Simulation summary

Calculations on a C atom (in C2H5Zn; bonded to 2 H, C and Zn) of reacted ZnEt2 (split into C2H5Zn (on F) and C2H5 (on Al)) on AlN(0001), with three F for every four top Al atoms (coverage 1.00 per nm²) with r2SCAN ΔSCF on r2SCAN+rVV10 geometries (remark: its lab check passed, but had no case like this; the slab has an unscreened polarization field; the slab's own field lowers the top's lines by roughly 0.55 eV against the substrate's; other products may be lower) yield an EB(C 1s) (adsorbate-free surface E_vac = 0, calibrated to one experimental line) of 288.89 eV.